Computed values

## Rh(111) (clean surface), surface Rh atom (bonded to 9 Rh, and to C of the adsorbate; 0.2 Å above the adsorbate-free surface's top heavy atom; one of 2 alike) beside intact adsorbed aniline, adsorption density 1.01 nm⁻²
r²SCAN on r²SCAN+rVV10 geometries results
Bader charge of Rh (ground state): 0.03 e
Bader charge of Rh (with the core hole, counting its charge): -0.09 e
range of the initial-state Rh 3d5/2 shifts over the like atoms (highest less lowest): 0.08 eV